Task: estimate the DFT-r2SCAN result for ThPoTe3 (space group P4/nmm) (wavelength: 1100, thickness: 10).
Answer: smallest principal plasma frequency ħω_p 0.17 eV, reflectance (1100 nm) 61 %, plasmonic quality factor −ε_1/ε_2 at 1100 nm 0.55, CIE L* 75, a* (CIE 1976 L*a*b*) 2 and b* color value (+ yellow, − blue) 7

Task: estimate the a learned potential, harmonic, on a structure that the potential relaxed and DFT didn't result for ordered CuPSe0.5S0.5 (space group P2_1).
Answer: minimum optical mode frequency at Γ from a machine-learning force field (MLFF, imaginary modes negative) 51 cm⁻¹, MLIP highest zone-center phonon frequency without the non-analytical correction 501 cm⁻¹, lowest phonon frequency at cell-doubling wavevectors from a machine-learning potential (negative if imaginary) 39 cm⁻¹, MLIP minimum phonon frequency ω_min (negative if imaginary, otherwise 0) 0 cm⁻¹, MLIP maximum phonon frequency 512 cm⁻¹ and first moment of the normalised phonon DOS from a machine-learned potential 229 cm⁻¹

Task: estimate the DFT-r2SCAN result for Li2ZrF6 (space group C2/c) (remark: without LO-TO splitting).
Answer: highest optical phonon frequency at Γ 564 cm⁻¹

Q: What does DFT-r2SCAN give for LiCuZrS3 (space group Cmc2_1) (remark: without LO-TO splitting)?
A: The highest optical phonon frequency at Γ is 349 cm⁻¹.

Task: estimate the DFT-r2SCAN result for BiZnO3 (space group R3).
Answer: atomic volume 12.8 Å^3/atom

Q: What does r2SCAN+rVV10 give for LaAsSe (space group Pnma)?
A: The D(E_F) is 0.007 per eV per atom.

Q: What does r2SCAN with the coupling to phonons give for HfTaC2 (space group R-3m)?
A: The r2SCAN Sommerfeld coefficient is 3.95 mJ/(mol K²).

Q: What does DFT-r2SCAN give for ScPtSn (space group Pnma)?
A: The ΔH_f is -1.02 eV atom⁻¹.

Task: estimate the r2SCAN+rVV10 result for ordered Cs0.5Rb0.5Cl (space group P4/mmm).
Answer: density ρ 3.78 g/cm^3, decomposition energy ΔE_d (compound minus competing phases) 6 meV/atom and cohesive energy (E_coh) 3.36 eV atom⁻¹

Q: What does DFT-r2SCAN give for MgAs2P2 (space group P2_1/c)?
A: The density ρ is 3.64 g/cm^3, the decomposition energy ΔE_d (compound minus competing phases) is 37 meV/atom and the cohesive energy (E_coh) is 3.16 eV atom⁻¹.

Q: What does DFT-HSE06 give for ZnGa2SiN4 (space group Pmn2_1)?
A: The theoretical minimum direct band gap is 4.19 eV.

Q: What does r2SCAN+rVV10 give for Ca2SnO4 (space group Pbam)?
A: The density ρ is 4.84 g/cm^3, the decomposition energy ΔE_d (compound minus competing phases) is -23 meV/atom and the cohesive energy (E_coh) is 5.56 eV atom⁻¹.

Q: What does r2SCAN+D4 give for ScSeBr (space group Pmmn)?
A: The electron density-of-states effective mass is 3.44 mₑ, the smallest vertical gap to the next band up among states near the conduction band edge is 0.00 eV, the electron effective mass in the lightest direction is 1.10 mₑ, the effective electron mass m_n* in the direction of largest mass is 2.62 mₑ, the splitting between the lowest and next conduction bands at the conduction band minimum is 0.00 eV and the m*_DOS,h is 1.21 mₑ.

Q: What does r2SCAN+rVV10 give for AgCdPS4 (space group I-4)?
A: The ΔH_f is -0.41 eV atom⁻¹.

Q: What does r2SCAN+rVV10, averaged at 300 K give for YCuTe2 (space group P6_3mc)?
A: The ⟨m_h*⟩ is 0.48 mₑ.

Q: What does DFT-r2SCAN give for RaPdAs (space group P6_3/mmc)?
A: The room-temperature resistivity is 35.2 μΩ·cm.

Task: estimate the phonons alone in PBEsol, at 300 K result for Hf2Ga (space group I4/mcm).
Answer: electron mean free path λ (300 K) 3.7 nm

Q: What does r2SCAN+D4 give for La2GeBr2 (space group P-3m1) (temperature: 300)?
A: The maximum over directions of the lattice thermal conductivity (LTC) at 300 K using r²SCAN with a dispersion correction is 5.7 W/m-K, the lattice thermal conductivity along the least conductive direction at 300 K (BTE, r2SCAN) is 0.77 W/m-K, the κ_L,max/κ_L,min (r2SCAN+vdW, 300 K) is 7.3, the isotope-pure κ_ph at T = 300 K, averaged over directions (BTE, r2SCAN) is 4.07 W/m-K, the mean relative phonon linewidth at 300 K (dispersion-corrected r2SCAN) is 1.2 % and the off-diagonal share of the lattice thermal conductivity at 300 K from r2SCAN Boltzmann transport is 2 %.

Task: estimate the DFT-r2SCAN result for BaPt2 (space group P6/mmm).
Answer: flat-surface absorptance averaged over the solar spectrum 54 %, plasmonic quality factor −ε_1/ε_2 at 633 nm 0.00, reflectance (633 nm) 48 % and luminous transmittance in daylight (10 nm film) 24 %

Task: estimate the DFT-r2SCAN result for LiGaCl4 (space group I-4).
Answer: highest zone-centre vibrational wavenumber excluding the longitudinal-optical (LO) shift 367 cm⁻¹, ν (strongest Raman line) 337 cm⁻¹, Raman efficiency of the most intense line above 50 cm⁻¹ 122.6 10⁻⁹ per cm and steradian, total Raman dS/dΩ (non-LO modes with ω > 50 cm⁻¹) 301.0 10⁻⁹ per cm and steradian and Raman peak area ratio A_strongest/A_total for non-LO modes above 50 cm⁻¹ 41 %

Task: estimate the DFT-PBEsol result for BaNi2Sb2 (space group I4/mmm) (wavelength: 633, thickness: 10).
Answer: b* color value (+ yellow, − blue) 4, CIELAB chroma 10, flat-surface absorptance averaged over the solar spectrum 49 %, luminous transmittance in daylight (10 nm film) 45 %, width of the hyperbolic energy window 0.00 eV and reflectance difference between polarizations at 633 nm 14 points

Task: estimate the r2SCAN+rVV10, for the best-conducting or the mean polarisation result for TiBF (space group Cmcm).
Answer: lowest plasmon energy ħω_p (highest-conductivity or averaged polarization) 11.99 eV

Task: estimate the r2SCAN+rVV10 result for PI3 (space group R-3) (remark: without LO-TO splitting).
Answer: highest optical phonon frequency at Γ 298 cm⁻¹

Q: What does r2SCAN, at 300 K with vibrations give for ScCoB2 (space group Pnma)?
A: The V(300 K) from r2SCAN with phonon contributions is 10.13 Å^3/atom.

Task: estimate the DFT-r2SCAN result for TiO2 (space group I4/mmm) (temperature: 300).
Answer: r2SCAN Boltzmann-transport lattice thermal conductivity κ_l along the best-conducting direction at 300 K 7.24 W/m-K, isotope-pure κ_ph at T = 300 K, averaged over directions (BTE, r2SCAN) 5.46 W/m-K, fractional four-phonon contribution to the inverse lifetime of heat-carrying phonons at 300 K from Boltzmann transport theory at the r2SCAN level 16 % and thermal-conductivity-weighted median phonon mean free path at 300 K from r2SCAN BTE calculations 19.9 nm

Task: estimate the DFT-r2SCAN result for LiInW2O8 (space group C2/c) (remark: without LO-TO splitting).
Answer: highest optical phonon frequency at Γ 920 cm⁻¹

Task: estimate the r2SCAN with spin-orbit coupling result for NaLaGeI3Br3 (space group P3).
Answer: VB-edge spin splitting Δ_v from r2SCAN 51 meV, r2SCAN spin splitting at the conduction band minimum 19 meV and ΔE_valley (VBM, r2SCAN) 51 meV

Task: estimate the DFT-r2SCAN result for TcRu2RhB6 (space group P-6m2).
Answer: atomic volume 9.4 Å^3/atom

Q: What does DFT-r2SCAN give for ErScO3 (space group R-3)?
A: The ΔH_f is -3.86 eV atom⁻¹.

Task: estimate the DFT-HSE06 result for Be2AlAsSe2 (space group Imm2).
Answer: theoretical energy gap 2.42 eV

Q: What does DFT-HSE06 give for Ba2PtThO6 (space group Fm-3m)?
A: The magnetization M is 0.00 μB per atom.

Q: What does r2SCAN+rVV10 give for RbK2Bi (space group Fm-3m)?
A: The magnetization M is 0.00 μB per atom.